Simulation summary

HfZrO$_{4}$ [Pc, No. 7], La on the Hf site (La$_{\mathrm{Hf}}$), polar orthorhombic phase, Hf and Zr in alternate (001) planes, charge -1, atom: O with 2 Zr at 2.11 to 2.24 Å, 1 Hf at 2.15 Å and 1 La at 2.43 Å, 2.4 Å from the defect by r2SCAN ΔSCF (remark: such values missed their lab check) -> O 1s core-level shift relative to the same site in the perfect crystal -0.49 eV, O 1s core-level binding energy shift relative to the average over O sites in the perfect crystal -0.26 eV, O 1s initial-state CLS vs. the equivalent site in defect-free bulk -0.43 eV, core-hole screening component of the oxygen 1s XPS chemical shift vs. the same crystallographic site in the defect-free crystal -0.06 eV
CH$_{3}$CO* fragmentation step giving CH$_{3}$* + CO* on an Ru(10$\bar{1}$5) slab by optB88-vdW//rev-vdW-DF2 (remark: the same calculation in rev-vdW-DF2 missed its lab check) -> energy barrier for the surface reaction from the adsorbed initial state 0.72 eV
gas-phase reaction TePhCl → TeCl + Ph by PBE0-D3(BJ) -> length of the Te-C bond to the dissociating ligand before dissociation 2.098 Å, overall Wiberg-Mayer bond order between the leaving ligand and the rest of the complex 0.97, compliance-based force constant of the bond that breaks 249 N/m, net charge on the dissociating ligand in the undissociated reactant from Bader analysis -0.21 e, unrelaxed electronic dissociation energy 300 kJ mol⁻¹
Al [Fm$\bar{3}$m, No. 225], free-standing 0.76 nm diameter [110] nanowire, 8 atoms per repeat, 300 K, current along the wire by RPBE on rescaled r2SCAN geometries (remark: not checked against measurements) -> ballistic conductance at E − E$_{F}$ = -0.2 eV 10.3 G₀, ballistic conductance at E − E$_{F}$ = -0.1 eV 10.5 G₀, ballistic conductance at E − E$_{F}$ = +0.1 eV 11.8 G₀, ballistic conductance at E − E$_{F}$ = +0.2 eV 10.8 G₀
3C-SiC [F-43m], interstitial Si, 3C polytype, charge +1, spin 1/2, about Cs symmetry, nucleus: Si with 4 C at 1.85 to 1.97 Å and 1 Si at 2.48 Å, 2.48 Å from the atom with the most spin, mean of 2 alike by hybrid DFT (HSE06) (remark: this charge is never the stable one; the state is in doubt; the isotropic part lacks core polarization) -> smallest-magnitude principal value of the ²⁹Si hyperfine tensor -27.8 MHz, ²⁹Si hyperfine parameter A$_{2}$ (principal values ordered by magnitude) -28.7 MHz, largest-magnitude principal value of the ²⁹Si hyperfine tensor -29.4 MHz
MoN(CO)* fragmentation step giving MoN* + CO* on an Mo(110) slab by r2SCAN+rVV10//rev-vdW-DF2 (remark: the same calculation in rev-vdW-DF2 missed its lab check; the saddle is mainly another motion than the bond's breaking; the top lies below the separated reactants or products) -> energy barrier for the surface reaction from the adsorbed initial state 0.51 eV
the gas-phase reaction Nb(vinyl)Cl4 → NbCl4 + vinyl by a collision-limit estimate on PBE0-D3(BJ) (remark: not checked against measurements) -> log10(k∞,max/s⁻¹) at 200 °C -2.3, log10(k∞,max/s⁻¹) at 300 °C 1.3, log10(k∞,max/s⁻¹) at 400 °C 3.9
LiIrAl$_{2}$ [Fm$\bar{3}$m, No. 225] by r2SCAN + Boltzmann transport (remark: this method missed its lab check) -> electron-phonon resistivity ρ$_{e}$-ph at T = 295 K 9.72 μΩ·cm, electron-phonon resistivity ρ$_{e}$-ph at T = 373 K 12.7 μΩ·cm, electron-phonon resistivity ρ$_{e}$-ph at T = 673 K 23.7 μΩ·cm
ZnInGaO$_{4}$ [R3m, No. 160], H on the O site (H$_{\mathrm{O}}$), ordered model, (1 Ga + 3 Zn)-coordinated O site, charge +1, no free-carrier scattering, 1e20 defects/cm³, averaged over directions by r2SCAN + T-matrix and Boltzmann transport (remark: this method missed its lab check on dopants that give free carriers; the defect's scattering is probably a little low; the real, disordered material conducts heat much less well; probably a little high, from the phonon mesh) -> decrease in the lattice contribution to the thermal conductivity at 300 K 17 %, 1/κ$_{defective}$ − 1/κ$_{pristine}$ at 300 K 8.5 m K/kW
ZrO$_{2}$ [Pca2$_{1}$, No. 29], F interstitial defect (F$_{\mathrm{i}}$) by hybrid DFT (HSE06) (remark: a lower state may be missing; the guest may have taken a host atom's site; a further charge may be stable; this method missed its lab check) -> most positive thermodynamically stable charge state 1 e
Cl-atom loss on electron ionization of gaseous SiCl$_{3}$(SH) (products: SiCl$_{2}$(SH)⁺ + Cl + 2 e⁻) by CCSD(T)//ωB97X-D3(BJ) (remark: not checked against measurements) -> 0 K thermochemical limit for the reaction 12.00 eV
wurtzite GaN with Be on 12.5% of the cation sites and Ti on 12.5% of the cation sites, stress-free, one quasi-random Ga36Be6Ti6N48 cell by r2SCAN+rVV10 (remark: this method missed its lab check) -> basal-plane high-frequency permittivity ε$_{∞}$,11, 3 ∥ c 5.81, electronic dielectric constant along [0001] 6.08
Pb$_{2}$ZrTiO$_{6}$ [R3m, No. 160], As on the O site (As$_{\mathrm{O}}$), on the 9b site with 1 Zr + 1 Ti + 1 Pb neighbours at a mean 2.19 Å by DFT (r2SCAN) -> nearest-neighbor As-O distance (charge state +5) 1.78 Å, off-center distance of the As dopant, charge state +5 1.82 Å, nearest-neighbor As-O distance (charge state +3) 1.82 Å, off-center distance of the As dopant, charge state +3 0.93 Å, nearest-neighbor As-Ti distance (charge state -1) 2.37 Å, off-center distance of the As dopant, charge state -1 0.44 Å
the gas-phase dissociative ionization e⁻ + SiF2(NHtBu) → SiF(NHtBu) + F⁺ + 2 e⁻ by r2SCAN-D4//ωB97X-D3(BJ) (remark: not checked against measurements) -> 0 K thermochemical limit for the reaction 22.31 eV
amorphous In-Ga-Zn oxide (In:Ga:Zn = 3:1:2), O atom (bonded to 1 In, 1 Ga and 2 Zn at 1.83 to 2.42 Å), defect-free, quenched sample 6 by HSE06 on r2SCAN geometries (remark: such values missed their lab check; a learned potential made the glass; the sign means little, as η is near 1) -> electric quadrupole coupling constant C_Q of the O-17 nucleus 3.79 MHz
Mo substituting for one Ni atom at a depth of 1.7 Å in Ni/Si-terminated NiSi(111), axes b < a < c by RPBE on rescaled rev-vdW-DF2 geometries (remark: the same calculation in rev-vdW-DF2 missed its lab check on pure metals) -> substitution energy of Mo for Ni relative to solid Mo and ferromagnetic bulk Ni 1.23 eV, segregation energy ΔE$_{seg}$ referenced to a like site 4.0 Å beneath the surface (negative values favour this site) -0.06 eV
the aqueous cleavage of the Si-O bond of SiF3-OAs(OH)2 (a cluster model of arsenic-doped oxide) by water, 3 further explicit waters, in pure water, associative path by ωB97M-V/C-PCM//B3LYP-D4 (remark: this method missed its lab check) -> effective activation Gibbs energy at 25 °C (maximum rise above the lowest preceding minimum, reactants included) 28.8 kJ mol⁻¹, log10 of the reaction rate per bond in 1/s from the Eyring equation for pure water at 25 °C 7.8
α-cristobalite SiO2(101) with 4.9 single silanols per nm², reaction O-GaEt2* + NH3 → O-GaEt(NH2)* + C2H6 (co-reactant's ligand exchange; following O-H* + GaEt3 → O-GaEt2* + C2H6; the grafted Ga is bonded to one O and one OH of the surface), 1.63 nm² cell by r2SCAN+rVV10 -> transition-state interatomic distance of the Ga–N bond made in the reaction 1.99 Å, transition-state interatomic distance of the H–O bond made in the reaction 1.69 Å, transition-state interatomic distance of the H–C bond made in the reaction 1.32 Å, transition-state interatomic distance of the N–H bond broken in the reaction 1.05 Å, transition-state interatomic distance of the O–H bond broken in the reaction 1.35 Å, transition-state interatomic distance of the Ga–C bond broken in the reaction 2.19 Å
threefold-coordinated Si with two C and one N neighbours and an unpaired dangling bond, near the nitrided SiO₂/4H-SiC(112̄0) interface, 0.6 Å into the 4H-SiC from interface 2, total charge 0, reaction: Si-H → bare Si + H on a nearby anion by RPBE + transition-state theory with a kT/h prefactor (remark: one path at one site in one model; the same calculation in HSE06 missed its lab check) -> log10 of the zero-point-energy-corrected forward reaction frequency in Hz (s⁻¹) at 125 °C -24.8, log10 of the zero-point-energy-corrected forward reaction frequency in Hz (s⁻¹) at 400 °C -9.2, log10 of the backward rate constant in s⁻¹, including ZPE correction, at 125 °C -2.8, log10 of the backward rate constant in s⁻¹, including ZPE correction, at 400 °C 3.9
bare tungsten(110), MoCl5 adsorbed on a full inhibitor layer of aniline (bound by aniline → C6H6N* + ½ H2; 2.0 per nm²), 1.48 nm² cell, gas at 10 Pa by transition-state theory on r2SCAN+rVV10 (remark: not checked against measurements; with estimated vibrations) -> log₁₀ of the equilibrium fractional surface coverage of the undissociated molecule at 400 °C, reactions excluded 0.0
NH$_{3}$ over hydroxylated h-La$_{2}$O$_{3}$(0001) (hexagonal, 10.0 OH per nm²), coverage 0.83 per nm², intact by r2SCAN+rVV10 (remark: one of several forms of this termination; the surface is metastable, as it has a lower form; a bond of the surface opens) -> deformation energy of the substrate 0.20 eV, E(adsorbate in adsorbed geometry) − E(relaxed free adsorbate) 0.01 eV, interaction energy of the strained adsorbate and surface in the distortion/interaction analysis -0.90 eV, non-local van der Waals contribution to the adsorption energy -0.15 eV, zero-point energy change upon adsorption (ΔZPE) 0.08 eV, harmonic wavenumber of the highest-frequency adsorbate mode 3578 cm-1
SiBrN(CH$_{3}$)$_{2}$(a) → SiN(CH$_{3}$)$_{2}$(a) + Br(a) on the Si-terminated (112) face of the tetragonal polymorph of WSi$_{2}$ by harmonic transition-state theory on RPBE//rev-vdW-DF2 -> log10 of the rate constant of the forward reaction in s⁻¹ at 200 °C 10.1, log10 of the rate constant of the forward reaction in s⁻¹ at 300 °C 10.5, log10 of the rate constant of the forward reaction in s⁻¹ at 400 °C 10.8, log10 of the reverse rate constant in s⁻¹ at 300 °C, per site at unit coverages 7.3
N in place of O at the 180° domain wall on (010) in polar orthorhombic (Pca21) HfO2, with the tetragonal pattern reversed and the polar layers in register, which is locally Pbca, charge -1, defect at (0.25, 0.75, 0.25) of the non-polar parent's cell, 3-fold O site, one defect per 53 Å² of wall by r2SCAN on r2SCAN+rVV10 geometries (remark: not checked against measurements; uncorrected for its images' field, which can attract the wall) -> E$_{bind}$ (defect–wall, positive when attractive) 0.056 eV, abs(ΔE) between the two domains 0.000 eV
R3m-structured InGaZnO$_{4}$ with 4.9×10²⁰ Zr atoms per cubic centimeter in place of 4% of its Ga atoms, crystal with Ga and Zn in separate layers, periodic array of neutral dopants, at the undoped r2SCAN lattice, no spin-orbit coupling by TASK on r2SCAN geometries (remark: the same calculation in HSE06 missed its lab check) -> theoretical ΔE$_{g}$ on doping (host-like band edges) 0.025 eV